First-principles data

platinum silicide (Pt₂Si) (Fm3̄m); DFT-PBE; calculated density: 14.69 g/cc; mean NN distance: 2.485 Å; a-axis lattice constant: 5.740 Å; Pt-site bond length averaged over the 4 nearest neighbours: 2.485 Å; vs experiment: Pt2Si (α, ZrH2 type, I4/mmm): density 15.196 g/cm³ (at 34 at.% Si, X-ray density)
titanium vanadium phosphide (TiVP₂) (Imm2), +2.4% isotropic strain within the (010) plane; DFT (r2SCAN); cell volume per atom: 14.8 Å³ per atom
intermetallic Fe₂Co₃Ni₃ (P4̄m2); DFT-PBEsol; mean density of states in a window of roughly ±0.2 eV centred on EF: 0.769 states/eV per atom; spin polarization around the Fermi energy: -50.31 %; largest on-site spin moment: 2.700 μB
ScB₂N₃ (C2/m), at the lattice parameters of AlB₂N₃; HSEsol; calculated minimum direct band gap: 2.830 eV
MgHgZn2S4 (P3m1), +1.2% biaxial strain in the (0001) plane; HSE06@PBE; calculated VBM–CBM gap: 1.87 eV
intermetallic IrCu₃ (Cmmm); DFT (r2SCAN); a-axis lattice constant: 2.678 Å; unit-cell parameter b: 4.410 Å; lattice parameter c: 8.567 Å; calculated density: 12.56 g/cc; mean NN distance: 2.483 Å; min. Ir–1NN distance: 2.580 Å
gallium aluminum nitride (GaAlN₂) (P3m1), ordering with P3m1 symmetry, 12% of pairs unlike; SevenNet-0+D3(BJ) (machine-learned potential); formation enthalpy: -1.08 eV per atom
hexagonal CdTe, +1% isotropic strain within the (112̄0) plane; DFT-PBEsol; E_strained − E_unstrained: 1.116 meV atom⁻¹; half-trace of the in-plane stress tensor (compression negative): 0.630 GPa
SnSSe (P3m1); DFT (LDA); cell volume per atom: 23.1 Å³ per atom
RuCo (Pm-3m); DFT-PBEsol (remark: without LO-TO splitting); highest-frequency Γ mode without LO–TO splitting: 219 1/cm
strontium scandium niobium oxide (Sr₂ScNbO₆) (Amm2), +3% isotropic strain within the (010) plane; DFT-PBEsol; a-axis lattice constant: 8.306 Å; unit-cell parameter b: 5.616 Å; lattice parameter c: 5.920 Å; calculated density: 4.920 g/cc; mean NN distance: 2.095 Å; min. O–1NN distance: 1.894 Å
Al₂B₄N₃P₃ (Cm); PBE+D3(BJ); mean density of states in a window of roughly ±0.4 eV centred on EF: 0.089 states/eV per atom